Computed values

vacancy on the Si site near the Al2O3-on-4H-SiC(0001) interface, Si face ((0001)) of 4H-SiC in contact with Al2O3, interface 1, 0.8 Å in on the 4H-SiC side, 3 C + 1 O neighbours bonded by r²SCAN (remark: one site in one model; a metastable level in HSE06; includes a wider rearrangement of the stack; a broken-symmetry spin state; the same calculation in HSE06 missed its lab check) -> transition level above valence band of 4H-SiC (-1/-2) 1.40 eV
protolytic cleavage of a ligand from SnCl4 by (CH3)2NNH2 yielding Sn(CH3N(CH3)NH)Cl3 and HCl in the gas phase by ωB97M-V//ωB97X-D3(BJ) (remark: this method missed its lab check on activation energies; the saddle lies below the separated products) -> activation enthalpy at 298 K (from separated reactants, singlet path) 48.9 kJ/mol
6-fold site of α-AlF3(01-12), reaction Al* + F* + HBr(g) → AlBr* + HF(g) at a top Al atom (originally bonded to 6 F), cell area 1.92 nm² by RPBE//r2SCAN+rVV10 (remark: not checked against measurements) -> reaction energy of the ligand's uptake 0.48 eV
splitting of surface-bound N2H4 into surface-bound NH2NH and H on the rhodium (211) surface already carrying 1.7 cyclopentadienyl ligands per square nanometer, A = 1.78 nm² by harmonic transition-state theory on r2SCAN+rVV10//rev-vdW-DF2 (remark: the same calculation in rev-vdW-DF2 missed its lab check on clean surfaces' barriers; the search may have missed a lower arrangement of the layer; the slab's lower magnetic state isn't used) -> log10 of the forward rate constant in s⁻¹ (200 °C) 8.0, log10 of the forward rate constant in s⁻¹ (300 °C) 8.9, log10 of the forward rate constant in s⁻¹ (400 °C) 9.5, log10 of the backward rate constant in s⁻¹ (300 °C, per site at unit coverages) 2.6
AlN(10-10) fully covered with Al–OH and N–H groups (one adsorbate per top-layer Al or N), band of the Al-O stretch of OH bonded to Al (mixed with the bend of OH bonded to Al; motion of the slab's own bonds; 4 modes per cell) at the reacting site before the step O-H* + HfCl4 → O-HfCl3* + HCl, simulation cell of 0.9 nm² by rev-vdW-DF2 (remark: not checked against measurements) -> infrared intensity (per cell, field normal to the surface) 210 km/mol
amorphous In-Zn oxide (In:Zn = 1:5), Zn atom (bonded to 4 O; 2.58 Å from the defect) at interstitial H (charge +1; as a hydroxyl; nearest metals Zn at 2.3 Å, Zn at 2.4 Å, Zn at 2.6 Å, Zn at 2.7 Å and Zn at 2.8 Å) by r²SCAN (remark: such values missed their lab check; a learned potential made the glass; includes a lasting rearrangement of the glass) -> quadrupole coupling C_Q of ⁶⁷Zn 18.4 MHz, field-gradient asymmetry η 0.67
gaseous NiF(iPr-amd), name: (N,N'-diisopropylacetamidinato)fluoronickel by G0W0@ωB97X-D3(BJ)//ωB97X-D3(BJ) (remark: not checked against measurements) -> binding energy of occupied level 19 (counted from the highest, with levels of like energy grouped) 12.8 eV, binding energy of occupied level 20 (counted from the highest, with levels of like energy grouped) 13.0 eV, binding energy of occupied level 21 (counted from the highest, with levels of like energy grouped) 13.0 eV, binding energy of occupied level 22 (counted from the highest, with levels of like energy grouped) 13.7 eV, binding energy of occupied level 23 (counted from the highest, with levels of like energy grouped) 13.7 eV, binding energy of occupied level 24 (counted from the highest, with levels of like energy grouped) 13.8 eV
gas-phase ligand-exchange reaction SiF4 + SiH2I2 → SiF3I + SiH2FI by PBE0-D3(BJ)//ωB97X-D3(BJ) (remark: not checked against measurements) -> reaction enthalpy at 298 K 28.7 kJ/mol
baddeleyite-type hafnium dioxide, missing O atom next to a missing O atom, O sites with 4 Hf ligands, mean bond length 2.20 Å, and 3 Hf ligands, mean bond length 2.08 Å, net spin moment 1 μB when the charge is +1 and 0 μB when it is 0 by r²SCAN (remark: the host also self-traps holes; such values missed their lab check) -> emission width at 0 K (hole capture at charge 0) 0.43 eV
bilayer of a-Al2O3 on top of a-InGa3Zn2O8, Al atom (bonded to 5 O at 1.79 to 2.12 Å; bonded to the added O; 2.7 Å into the amorphous Al2O3 from the interface) at interstitial O (charge 0; 2.9 Å into the amorphous Al2O3 from the interface) in a stack by PBEsol ΔSCF on HSE06 geometries (remark: atoms' shifts narrowly missed their lab check; one small model of the interface; includes a wider rearrangement of the stack; the frozen core made Al's shifts 12% off in test molecules) -> core-level Al 2p binding-energy shift (relative to the mean line inside the amorphous Al2O3 without the defect) -0.08 eV, initial-state part of the Al 2p shift (relative to the mean line inside the amorphous Al2O3 without the defect) 0.01 eV, final-state (screening) part of the Al 2p shift (relative to the mean line inside the amorphous Al2O3 without the defect) -0.09 eV
2D heterojunction of monolayer BN and polar α-In2Se3-structured monolayer Ga2Se3, √7×√7 on √3×√3 cells, rotated by 11°, the polar layer strained to fit, the polar layer's dipole towards BN, which lies on its fourfold side by optB86b-vdW (remark: not checked against measurements; sensitive to the choice of valence shells) -> interlayer binding energy 18.01 meV/Å², interlayer spacing between the facing atomic planes 3.460 Å
gaseous GeMe2(NMe2), name: (dimethylamido)dimethylgermanium by binary-encounter-Bethe (BEB) theory on G0W0 levels//ωB97X-D3(BJ) (remark: this method missed its lab check) -> peak total electron-impact ionization cross section 19.3 Å²